Calculated properties

| Crystal | System | Functional | Remark | Result |
|---|---|---|---|---|
| OH/H-terminated Si(100)-(2×1) (one of each per dimer, all OH on the same side of the dimer row) | reaction O-H* + RuCp2 → O-Ru(C5H5)* + CpH (RuCp2 = bis(cyclopentadienyl)ruthenium), lateral cell area 1.18 nm², under 10 Pa of gas | transition-state theory on optB88-vdW//r2SCAN+rVV10 | r2SCAN+rVV10 missed its lab check on sticking probabilities; with estimated vibrations | Ea(from adsorbed state, 250 °C) in the Arrhenius rate law 1.91 eV; log10(k/s⁻¹) from the adsorbed state at 250 °C -6.0; log10(k_rev/s⁻¹) at 250 °C 4.7; log10 of the reactive sticking probability at 250 °C -15.0 |
| clean (111) surface of platinum | reaction Ru(tmm)(CO)3 → Ru(tmm)(CO)2* + CO* (Ru(tmm)(CO)3 = tricarbonyl(trimethylenemethane)ruthenium) at a full inhibitor layer of aniline (bound by aniline → aniline*; 1.8 per nm²), lateral cell area 1.67 nm², under 10 Pa of gas | transition-state theory on optB88-vdW//r2SCAN+rVV10 | not checked against measurements; from a constrained structure, not a true saddle; the inhibitors move aside, over an unknown barrier; the top may be a constrained point on the way into the layer; with estimated vibrations | Ea(from adsorbed state, 250 °C) in the Arrhenius rate law 0.65 eV; log10(k_rev/s⁻¹) at 250 °C -8.5; log10 of the reactive sticking probability at 250 °C -5.3 |
| TiN (100), bare | reaction Co(CO)3(NO) → O* + C3CoNO3* at a full inhibitor layer of butanethiol (bound by BuSH → C4H9S* + ½ H2; 5.6 per nm²), lateral cell area 1.78 nm², under 10 Pa of gas | transition-state theory on rev-vdW-DF2//r2SCAN+rVV10 | not checked against measurements; a higher saddle may lie on the way; an unconfirmed saddle; its electronic state is in doubt; the inhibitors move aside, over an unknown barrier; the reference layer relaxed to a lower form; with estimated vibrations | Ea(from adsorbed state, 250 °C) in the Arrhenius rate law 2.84 eV; log10(k/s⁻¹) from the adsorbed state at 250 °C -16.8 |
| amorphous HfO2 with 6.7 OH per nm² | reaction O-H* + HfCl4 → O-HfCl3* + HCl at a full inhibitor layer of dichlorodimethylsilane (bound by SiMe2Cl2 + H* → SiC2H6Cl* + HCl; 3.3 per nm²), less one molecule per cell,, 1.19 nm² cell, gas at 10 Pa | transition-state theory on optB88-vdW//r2SCAN+rVV10 | not checked against measurements; one patch of a glass that a learned potential made; with estimated vibrations | Ea(from adsorbed state, 250 °C) in the Arrhenius rate law 0.97 eV; log10(k/s⁻¹) from the adsorbed state at 250 °C 3.7; log10(k_rev/s⁻¹) at 250 °C 8.6; log10 of the reactive sticking probability at 250 °C -3.8 |